Computed values

Compound & Symmetry & System & Method & Result \\
\hline
tetragonal Ru$_2$Co$_2$PtNi & No. 123 & - & r2SCAN+rVV10 & total magnetic moment per atom 1.04 μB per atom \\
orthorhombic CsAuMgTe$_2$ & No. 67 & (010) biaxial strain, ε = +3% & PBEsol & theoretical E$_g$^dir 2.292 eV \\